First-principles data

At the optB86b-vdW on r2SCAN geometries level, an yttrium atom occupying an aluminum lattice site in cubic nickel monoaluminide (NiAl) (space group Pm3̄m, No. 221) (remark: not checked against measurements) shows a solution energy (against bulk Y and bulk Al) of 1.83 eV.

According to PBEsol on HSE06 geometries, a copper interstitial defect adjacent to a scandium atom occupying a hafnium lattice site in monoclinic hafnia (charge -1, spin 1/2, about C1 symmetry, nucleus: Hf with 7 O at 2.09 to 2.30 Å and 1 Cu at 2.58 Å, 2.58 Å from the atom with the most spin) (remark: this charge is never the stable one) has a net spin on the atom (in its Voronoi cell) of 0.140 electrons.

At the optB88-vdW//rev-vdW-DF2 level, the reaction CH3CH2OH* → CH3CH2O* + H* on Mo(110) precovered with 2.7 CH2CHCH2 per nm² (1.12 nm² cell) (remark: the same calculation in rev-vdW-DF2 missed its lab check on clean surfaces' barriers; any barrier to entering the layer is left out) shows an energy of the transition state relative to the gas-phase reactant of -0.51 eV.

At the DFT-PBEsol level, wurtzite-structure ZnO with 8.33% of its cation sites occupied by Cd ((0001) thin film under -2% biaxial strain, one quasirandom Zn₄₄Cd₄O₄₈ supercell, monodomain state) (remark: the same calculation in r2SCAN+rVV10 missed its lab check; the gap is narrow, which makes responses unsure) shows a piezoelectric constant d33,f of a clamped film (along its normal) of 4.33 pm/V.

At the DFT-r2SCAN level, S_C near the 4H-SiC(112̄0)/SiO₂ interface (depth 2.2 Å in 4H-SiC, interface 1) (remark: one site in one model; one charge is only metastable; the same calculation in HSE06 missed its lab check) shows a transition level above valence band of 4H-SiC (0/-1) of 3.03 eV.

At the DFT-HSE06 level, an indium-on-arsenic antisite in CuAu-type GaInAs₂ (chemically ordered alloy, most stable configuration at every charge state) (remark: the spin is unsure; not checked against measurements) shows a transition level above the valence band top at a hydrostatic volume change of -1.5% (+2/+1) of 0.029 eV, a transition level above the valence band top at a hydrostatic volume change of +1.5% (+2/+1) of 0.096 eV, a transition level above the valence band top at +2% biaxial strain in the (001) plane (+2/+1) of 0.176 eV and a transition level above the valence band top at +1% strain under uniaxial stress along [100] of the tetragonal cell in the most favourable orientation (+2/+1) of 0.066 eV.

According to RPBE at r2SCAN's lattice, a hydrogen interstitial defect adjacent to a tungsten atom occupying a hafnium lattice site in HZO (HfZrO₄) (space group Pc, No. 7) (polar orthorhombic polymorph, Hf/Zr ordered in alternate (001) layers, net charge +1, local symmetry C1) has a bond length H-O (at the defect) of 0.981 Å and a distance H···O (to the nearest acceptor that the defect's H faces) of 1.996 Å.

At the LAK on r2SCAN geometries level, Ge-site-doped SiGe (F-43m) with 7.3×10²⁰ O atoms per cm³ (3.12% of that sublattice) (ordered alloy, periodic array of neutral dopants, at the undoped r2SCAN lattice, site symmetry mm2, no spin-orbit coupling) (remark: not checked against measurements; one dopant per cell can't show mixed charge states) shows a number of free carriers per dopant in the host's bands of 0.00.